Calculations on clinopyroxene CoGeO$_{3}$ (calculated at 300 K) with r2SCAN+U yield a lattice thermal conductivity within one 100 nm grain (a) of 4.7 W/(m K), a lattice thermal conductivity within one 100 nm grain (b) of 4.2 W/(m K) and a lattice thermal conductivity within one 100 nm grain (c) of 6.9 W/(m K).
Calculations on NaHoNiWO$_{6}$ in P2$_{1}$, #4 with r2SCAN+U yield a mean phonon frequency (Na) of 198 cm-1, a mean phonon frequency (Ho) of 136 cm-1, a mean phonon frequency (Ni) of 221 cm-1, a mean phonon frequency (W) of 200 cm-1 and a mean phonon frequency (O) of 454 cm-1.
Calculations on HoVO$_{4}$ in I4$_{1}$/amd, #141 with r²SCAN yield a rms displacement at 298 K (Ho, c) of 0.063 Å, a rms displacement at 298 K (Ho, perpendicular to c) of 0.069 Å, a rms displacement at 298 K (V, c) of 0.058 Å, a rms displacement at 298 K (V, perpendicular to c) of 0.069 Å, a rms displacement at 298 K (O, c) of 0.085 Å and a rms displacement at 298 K (O, perpendicular to c) of 0.098 Å.
Calculations on holes in Ba$_{2}$La$_{2}$O$_{5}$ in Pnma, #62 with HSE06 + SOC yield a Seebeck coefficient at 600 K (doping 1e+18 per cm³) of 746 μV/K, a Seebeck coefficient at 600 K (doping 1e+19 per cm³) of 547 μV/K, a Seebeck coefficient at 600 K (doping 1e+20 per cm³) of 351 μV/K and a Seebeck coefficient at 600 K (doping 1e+21 per cm³) of 159 μV/K.
With r²SCAN, we obtain for CaPdVO5 in P-1 a mean phonon frequency of 364 cm-1, a Debye temperature of the mean phonon frequency of 699 K, a widest phonon gap of 21 cm-1, a zero point energy of 67.8 meV/atom and an isochoric specific heat at 298 K of 0.546 J/(g K).
With r2SCAN+U, we obtain for Mg$_{5}$NiO$_{6}$ in C2/m, #12 a mean phonon frequency (Mg) of 351 cm-1, a mean phonon frequency (Ni) of 230 cm-1 and a mean phonon frequency (O) of 448 cm-1.
Calculations on V$_{3}$W(PO$_{4}$)$_{6}$ in P1, #1 with r2SCAN+U and HSE06 yield a highest polar longitudinal frequency of 1268 cm-1.
Calculations on LiF (calculated at 300 K) with r²SCAN yield a cubic forces at classical thermal displacements percent of harmonic of 18, a four phonon percent of heat carrying phonons scattering of 22 and a tunnelling percent of conductivity of 2.
Calculations on PtSe2 in R-3m with HSE06 + SOC yield a undoped Seebeck coefficient with scattering by density of states (600 K) of -176 μV/K and a undoped Seebeck coefficient with scattering by density of states (900 K) of -90 μV/K.
With r²SCAN, we obtain for Ca$_{3}$In$_{2}$P$_{4}$ in Pnnm, #58 an energy above hull of 0.0 meV/atom, a cohesive energy of 3.75 eV/atom and a density of 3.64 g/cm³.
Calculations on Hg$_{2}$ZnSe$_{3}$ in Cc, #9 with r2SCAN+rVV10 yield a mean phonon frequency of 119 cm-1, a Debye temperature of the mean phonon frequency of 228 K, a widest phonon gap of 8 cm-1, a zero point energy of 22.1 meV/atom and an isochoric specific heat at 298 K of 0.205 J/(g K).
Calculations on Ca$_{2}$ZrSi$_{4}$O$_{12}$ in P2$_{1}$/m, #11 with r²SCAN yield a static permittivity of 9.8.
Calculations on ordered inverse spinel Mn$_{2}$TiO$_{4}$ with r2SCAN+U yield a rms displacement along one axis at 0 K (Mn) of 0.044 Å, a rms displacement along one axis at 0 K (Ti) of 0.041 Å and a rms displacement along one axis at 0 K (O) of 0.055 Å.
With r²SCAN, we obtain for GdBiO$_{3}$ in R$\bar{3}$, #148 a percent change of axes for 1 percent of volume (a) of 0.15 and a percent change of axes for 1 percent of volume (c) of 0.69.
Calculations on SnSeS in P6$_{3}$mc, #186 with r2SCAN+rVV10 yield a mean on site force constant (Sn) of 170 N/m, a mean on site force constant (Se) of 114 N/m and a mean on site force constant (S) of 109 N/m.
Calculations on Na$_{2}$GeO$_{3}$ in Cmc2$_{1}$, #36 (calculated at 300 K) with r²SCAN yield a lattice thermal conductivity of 5.0 W/(m K), an isotopically pure lattice thermal conductivity of 5.0 W/(m K), a lattice thermal conductivity in 100 nm grains of 3.6 W/(m K), a lattice thermal diffusivity of 2.1 mm²/s, an isochoric heat capacity of 2.37 MJ/(m³ K) and a heat capacity weighted anharmonic linewidth percent of frequency of 2.7.